Calculated properties

Ta2CrIr (P4/mmm), at 16 GPa by TASK → density of states within about 0.2 eV of the Fermi level 0.557 states/eV per atom, mean Fermi velocity 4.402 10⁵ m/s